Calculations on Ta in #229 (under +2.25% shear between [110] and [001]) with revPBE yield a N(E) within ~0.2 eV of EF of 1.375 states/eV per atom, a mean Fermi velocity ⟨vF⟩ of 5.733 10⁵ m/s, a ΔE vs. the undeformed cell of 1.979 meV per atom and a shear stress of 1.679 GPa. With PBEsol, we obtain for In2PBi in R3m (-0.8% uniaxial strain along [11-20]) a N(E) within ~0.2 eV of EF of 0.167 states/eV per atom, a mean Fermi velocity ⟨vF⟩ of 3.915 10⁵ m/s, a ΔE vs. the undeformed cell of 0.250 meV per atom and a uniaxial stress (tension positive) of -0.311 GPa. Calculations on LaBiAl2O6 in I-42m with PBE yield an electron effective mass of 0.31 m_e. Calculations on AlBNAs in #25 with PBEsol yield an incompressibility of 141 GPa. Calculations on In3Sc2Y3N8 in #8 (+1% (010) biaxial strain) with r2SCAN yield a d_max from In to its first coordination shell of 2.438 Å and an ε⊥ (normal to the (010) plane) of -0.523 %. With PBEsol, we obtain for Pt2InAs in Pmn21 (remark: doubtful: it includes the strain energy of another functional's geometry) a formation energy of -0.39 eV atom⁻¹. Calculations on Ge3SnO8 in C2/m with MACE-MPA-0+D3(BJ) (machine-learned potential) yield a formation energy of -1.87 eV atom⁻¹. With LDA, we obtain for ZrSe2 in P-3m1 (at 3 GPa) an incompressibility of 58 GPa. With r2SCAN+rVV10, we obtain for TiCs2Cl6 in #225 a computed minimum vertical band gap of 2.586 eV. Experimentally, GaP (cubic, F-43m) has a bulk modulus of 89 GPa. Calculations on hexagonal GaP with PBEsol yield an incompressibility of 85 GPa. Calculations on MoSi2-type Ni2Ta with r2SCAN yield a lowest ω_opt(Γ) (< 0 if imaginary) of 175.1 cm^-1. Calculations on In2Lu3N5 in #12 with LDA (remark: doubtful) yield a computed Eg of 1.63 eV. Calculations on MoTi2Hf3N6 in #6 with PET-OMat-S (machine-learned potential) yield a formation energy of -1.54 eV atom⁻¹. Calculations on AlMn7Sc4 in #164 (-2% uniaxial deformation along [11-20]) with r2SCAN yield an avg. transverse strain εT of 0.721 %. Calculations on GaInP2 in #156 (-1% uniaxial deformation along [1-100]) with PET-MAD-S 1.6 (machine-learned potential) yield a volume per atom of 22.8 Å³/atom. With PW91, we obtain for CaSrO2 in #166 (P = 6 GPa) a volume per atom of 14.9 Å³/atom. With GLLB-SC, we obtain for AlB3N4 in Pmm2 (at 1 GPa) a computed minimum vertical band gap of 5.559 eV. Calculations on an atomically thin sheet of Pb2SSe with AM05 (remark: doubtful) yield a valence band maximum below the vacuum level of 4.40 eV. Calculations on BiMgNa in #129 with AM05 (remark: doubtful: the gap is so narrow that the bands may be crossed or inverted) yield a computed Eg of 0.14 eV. With PET-MAD-S 1.6+D3(BJ) (machine-learned potential), we obtain for Sb2SSeTe in #160 (-0.75% (0001) biaxial strain) (remark: without LO-TO splitting) an ω_max(Γ) of 213 cm^-1. With PBEsol, we obtain for Y2LiNaS4 in #2 (chemically ordered, P-1) (remark: doubtful: it relaxed to a cell whose proportions differ from the given one's by over 8%) an electron effective mass of 0.51 m_e. With PBEsol, we obtain for Sn2CuNi in #187 a volume per atom of 17.5 Å³/atom. With LDA, we obtain for an atomically thin sheet of GeSnS2Se2 a reciprocal of the direction-averaged inverse hole effective mass of 0.434 m_e. Calculations on SnZrSe4 in #115 with r2SCAN yield a N(E) within ~0.2 eV of EF of 0.151 states/eV per atom. With HSE06, we obtain for NdS in #225 (uniaxially strained by +2.4% along [001], zero transverse strain) a largest on-site spin moment of 3.049 μB. With PBEsol, we obtain for CoZn in #221 a volume per atom of 11.4 Å³/atom. Calculations on HfSnSe4 in P-3m1 with MACE-MPA-0+D3(BJ) (machine-learned potential) yield a volume per atom of 25.3 Å³/atom. With rSCAN, we obtain for FeTe in Fm-3m (remark: not the ground state; doubtful: it includes the strain energy of another functional's geometry) a formation energy of 0.38 eV atom⁻¹. With PBEsol, we obtain for In2CdSe4 in #39 a volume per atom of 28.1 Å³/atom. Calculations on HgCd4S5 in #44 with PET-OMat-S (machine-learned potential) yield a volume per atom of 26.3 Å³/atom. With MACE-MPA-0 (machine-learned potential), we obtain for Fe4N in Pm-3m a ΔE (vs. P-43m phase) of -235.2 meV per atom. In the lab, unstrained NbC (NaCl type, Fm-3m) shows a band gap of 0 eV (a metal, no gap). Calculations on NbC in #194 (lattice fixed to that of NbN) with PBEsol yield a computed Eg of 0.00 eV.